Computed values

Formula & System & Theory & Remark & Result \\
\hline
amorphous SiO2 with 4.1 OH per nm² & reaction Ru(cymene)(chd) → Ru(cymene)* + chd (with further changes of bonds; Ru(cymene)(chd) = (1,3-cyclohexadiene)(p-cymene)ruthenium), 1.45 nm² cell, gas at 10 Pa & transition-state theory on HSE06-D3(BJ)//r²SCAN+rVV10 & r2SCAN+rVV10 missed its lab check on sticking probabilities; a lower path may exist; one patch of a glass that a learned potential made; other bonds change too; the adsorbed product is no minimum; the products lie above the transition state; the saddle may be that of another motion; the slab has a lower form; with estimated vibrations & log10 of the net rate per site in s⁻¹ at 150 °C, for this reaction in the absence of competing ones -11.1; log10 of the net rate per site in s⁻¹ at 250 °C, for this reaction in the absence of competing ones -9.3; log10 of the net rate per site in s⁻¹ at 350 °C, for this reaction in the absence of competing ones -8.3; log10 of the net rate per site in s⁻¹ at 450 °C, for this reaction in the absence of competing ones -7.5 \\
bare Cu(111) surface & reaction Ru(EtCp)2 → C14H17Ru* + H* (by C-H scission; Ru(EtCp)2 = bis(ethylcyclopentadienyl)ruthenium) at a full inhibitor layer of iodoethane (bound by EtI → C2H5* + I*; 2.7 per nm²), 10 Pa gas pressure, 1.48 nm² cell & transition-state theory on optB88-vdW//r²SCAN+rVV10 & not checked against measurements; assumes that the H is carried off; with estimated vibrations & log10 of the net rate per site in s⁻¹ at 150 °C, for this reaction in the absence of competing ones -12.0; log10 of the net rate per site in s⁻¹ at 250 °C, for this reaction in the absence of competing ones -9.8; log10 of the net rate per site in s⁻¹ at 350 °C, for this reaction in the absence of competing ones -8.3 \\
bare Ru(0001) surface & reaction Ru(cymene)(chd) → C16H21Ru* + H* (by C-H scission; Ru(cymene)(chd) = (1,3-cyclohexadiene)(p-cymene)ruthenium) at a full inhibitor layer of bis(dimethylamino)dimethylsilane (bound by SiMe2(NMe2)2 → SiC6H17N2* + ½ H2; 1.9 per nm²), less one molecule per cell,, 10 Pa gas pressure, 1.57 nm² cell & transition-state theory on r²SCAN+rVV10 & not checked against measurements; a spectator ligand has slipped on or left its metal; assumes that the H is carried off; from a constrained structure, not a true saddle; the top may be a constrained point on the way into the layer; with estimated vibrations & log10 of the net rate per site in s⁻¹ at 150 °C, for this reaction in the absence of competing ones 1.6; log10 of the net rate per site in s⁻¹ at 250 °C, for this reaction in the absence of competing ones 1.7; log10 of the net rate per site in s⁻¹ at 350 °C, for this reaction in the absence of competing ones 1.1 \\
amorphous Al$_2$O$_3$ with 7.2 OH/nm² & reaction [C2H5O]* + HfCl4 → Cl* + [C2H5O]HfCl3 at a full inhibitor layer of ethanol (bound by EtOH + OH* → C2H5O* + H2O; 5.4 per nm²), 10 Pa gas pressure, 1.11 nm² cell & transition-state theory on optB88-vdW//r²SCAN+rVV10 & not checked against measurements; from a constrained structure, not a true saddle; one patch of a glass that a learned potential made; the slab has a lower form; with estimated vibrations & log10 of the net rate per site in s⁻¹ at 150 °C, for this reaction in the absence of competing ones 4.1; log10 of the net rate per site in s⁻¹ at 250 °C, for this reaction in the absence of competing ones 3.8; log10 of the net rate per site in s⁻¹ at 350 °C, for this reaction in the absence of competing ones 3.3 \\
amorphous HfO$_2$ with no terminating surface groups & reaction [C4H9S]* + MoCl5 → Cl* + [C4H9S]MoCl4 at a full inhibitor layer of butanethiol (bound by BuSH → C4H9S* + H*; 0.8 per nm²), 10 Pa gas pressure, 1.19 nm² cell & transition-state theory on HSE06-D3(BJ)//r²SCAN+rVV10 & not checked against measurements; one patch of a glass that a learned potential made; with estimated vibrations & log10 of the net rate per site in s⁻¹ at 250 °C, for this reaction in the absence of competing ones -1.0; log10 of the net rate per site in s⁻¹ at 400 °C, for this reaction in the absence of competing ones 2.8; log10 of the net rate per site in s⁻¹ at 550 °C, for this reaction in the absence of competing ones 4.0 \\
amorphous Si3N4 with 4.3 NH2 and 4.3 NH per nm² & reaction [C11H19O2]* + MoO2Cl2 → Cl* + [C11H19O2]MoO2Cl at a full inhibitor layer of 2,2,6,6-tetramethyl-3,5-heptanedione (enol) (bound by Hthd + NH2* → C11H19O2* + NH3; 1.7 per nm²), 1.16 nm² cell, gas at 10 Pa & transition-state theory on optB88-vdW//r²SCAN+rVV10 & not checked against measurements; from a constrained structure, not a true saddle; its edge-sharing tetrahedra may be unusually reactive; one patch of a glass that a learned potential made; the final products' energy is unknown; the slab has a lower form; with estimated vibrations & log10 of the net rate per site in s⁻¹ at 250 °C, for this reaction in the absence of competing ones -28.9; log10 of the net rate per site in s⁻¹ at 400 °C, for this reaction in the absence of competing ones -22.5; log10 of the net rate per site in s⁻¹ at 550 °C, for this reaction in the absence of competing ones -18.4 \\
bare TiN(100) & reaction PhPO3H2 → C6H6O3P* + H* (by O-H scission, with the H going to the surface's N; PhPO3H2 = phenylphosphonic acid), 1.16 nm² cell, gas at 10 Pa & transition-state theory on r²SCAN+rVV10 & this method missed its lab check on sticking probabilities; an upper limit; no saddle was found & log10 of the net rate per site in s⁻¹ at 150 °C, for this reaction in the absence of competing ones 4.3; log10 of the net rate per site in s⁻¹ at 250 °C, for this reaction in the absence of competing ones 4.3; log10 of the net rate per site in s⁻¹ at 350 °C, for this reaction in the absence of competing ones 4.2; log10 of the net rate per site in s⁻¹ at 450 °C, for this reaction in the absence of competing ones 4.2 \\
amorphous TiO$_2$ with 4.1 OH/nm² & reaction [C5H6N]* + Ru(tmm)(CO)3 → [C5H6N]Ru(tmm)(CO)2* + CO (Ru(tmm)(CO)3 = tricarbonyl(trimethylenemethane)ruthenium) at a full inhibitor layer of pyridine (bound by pyridine + H* → C5H6N*; 1.4 per nm²), 10 Pa gas pressure, 1.46 nm² cell & transition-state theory on HSE06-D3(BJ)//r²SCAN+rVV10 & not checked against measurements; a product has no bond to the surface, and might desorb; from a constrained structure, not a true saddle; one patch of a glass that a learned potential made; other bonds change too; the reference layer relaxed to a lower form; with estimated vibrations & log10 of the net rate per site in s⁻¹ at 150 °C, for this reaction in the absence of competing ones -22.4; log10 of the net rate per site in s⁻¹ at 250 °C, for this reaction in the absence of competing ones -18.2; log10 of the net rate per site in s⁻¹ at 350 °C, for this reaction in the absence of competing ones -15.3 \\
bare Pt(111) surface & reaction MoCp2H2 → MoH(C5H5)2* + H* (MoCp2H2 = bis(cyclopentadienyl)dihydridomolybdenum), 10 Pa gas pressure, 1.07 nm² cell & transition-state theory on r²SCAN+rVV10 & this method missed its lab check on sticking probabilities; assumes that the H is carried off; its electronic state is in doubt; the adsorbed molecule has a nearly broken bond; with estimated vibrations & log10 of the net rate per site in s⁻¹ at 150 °C, for this reaction in the absence of competing ones 1.5; log10 of the net rate per site in s⁻¹ at 250 °C, for this reaction in the absence of competing ones 3.7; log10 of the net rate per site in s⁻¹ at 350 °C, for this reaction in the absence of competing ones 4.1; log10 of the net rate per site in s⁻¹ at 450 °C, for this reaction in the absence of competing ones 4.1 \\
bare W(110) surface & reaction Hf(NEtMe)4 → Hf(NEtMe)3* + NEtMe* (Hf(NEtMe)4 = tetrakis(ethylmethylamido)hafnium) at a full inhibitor layer of butanal (bound by butanal → C4H7O* + ½ H2; 4.0 per nm²), less one molecule per cell,, 10 Pa gas pressure, 1.48 nm² cell & transition-state theory on rev-vdW-DF2//r²SCAN+rVV10 & not checked against measurements; from a constrained structure, not a true saddle; the final products' energy is unknown; with estimated vibrations & log10 of the net rate per site in s⁻¹ at 150 °C, for this reaction in the absence of competing ones -40.0; log10 of the net rate per site in s⁻¹ at 250 °C, for this reaction in the absence of competing ones -33.7; log10 of the net rate per site in s⁻¹ at 350 °C, for this reaction in the absence of competing ones -29.4 \\
amorphous Ta$_2$O$_5$ with 4.7 OH/nm² & reaction [C4H9O3P]H* + MoCl5 → [C4H9O3P]MoCl4* + HCl at a full inhibitor layer of butylphosphonic acid (bound by BuPO3H2 + OH* → PC4H10O3* + H2O; 4.7 per nm²), 10 Pa gas pressure, 1.27 nm² cell & transition-state theory on optB88-vdW//r²SCAN+rVV10 & not checked against measurements; an unconfirmed saddle; one patch of a glass that a learned potential made; the slab has a lower form; with estimated vibrations & log10 of the net rate per site in s⁻¹ at 250 °C, for this reaction in the absence of competing ones -15.9; log10 of the net rate per site in s⁻¹ at 400 °C, for this reaction in the absence of competing ones -12.3; log10 of the net rate per site in s⁻¹ at 550 °C, for this reaction in the absence of competing ones -10.0 \\
bare Mo(110) surface & reaction Mo(PhEt)2 → Mo(PhEt)* + PhEt* (Mo(PhEt)2 = bis(ethylbenzene)molybdenum) at a full inhibitor layer of butanethiol (bound by BuSH → C4H9S* + ½ H2; 5.9 per nm²), less one molecule per cell,, 10 Pa gas pressure, 1.54 nm² cell & transition-state theory on r²SCAN+rVV10 & not checked against measurements; a structure isn't fully relaxed; from a constrained structure, not a true saddle; the final products' energy is unknown; the inhibitors move aside, over an unknown barrier; with estimated vibrations & log10 of the net rate per site in s⁻¹ at 150 °C, for this reaction in the absence of competing ones -96.0; log10 of the net rate per site in s⁻¹ at 250 °C, for this reaction in the absence of competing ones -77.9; log10 of the net rate per site in s⁻¹ at 350 °C, for this reaction in the absence of competing ones -65.5 \\
hydroxylated monoclinic ZrO$_2$($\bar{1}$11) with 4.5 bridging OH nm⁻² & reaction O-H* + Hf(NMe2)4 → O-Hf(NMe2)3* + HNMe2 (Hf(NMe2)4 = tetrakis(dimethylamido)hafnium) at a full inhibitor layer of butylphosphonic acid (bound by BuPO3H2 + OH* → PC4H10O3* + H2O; 4.5 per nm²), 10 Pa gas pressure, 1.33 nm² cell & transition-state theory on optB88-vdW//r²SCAN+rVV10 & not checked against measurements; from a constrained structure, not a true saddle; the final products' energy is unknown; the reference layer relaxed to a lower form; with estimated vibrations & log10 of the net rate per site in s⁻¹ at 150 °C, for this reaction in the absence of competing ones -132.7; log10 of the net rate per site in s⁻¹ at 250 °C, for this reaction in the absence of competing ones -108.9; log10 of the net rate per site in s⁻¹ at 350 °C, for this reaction in the absence of competing ones -92.8 \\
amorphous WO3 with 4.1 OH per nm² (a model of tungsten's native oxide) & reaction O-H* + HfCl4 → O-HfCl3* + HCl at a full inhibitor layer of (dimethylamino)trimethylsilane (bound by SiMe3(NMe2) + H* → SiC3H9* + C2H7N; 2.7 per nm²), less one molecule per cell,, 1.46 nm² cell, gas at 10 Pa & transition-state theory on rev-vdW-DF2//r²SCAN+rVV10 & not checked against measurements; from a constrained structure, not a true saddle; one patch of a glass that a learned potential made; with estimated vibrations & log10 of the net rate per site in s⁻¹ at 150 °C, for this reaction in the absence of competing ones -9.4; log10 of the net rate per site in s⁻¹ at 250 °C, for this reaction in the absence of competing ones -7.8; log10 of the net rate per site in s⁻¹ at 350 °C, for this reaction in the absence of competing ones -6.7 \\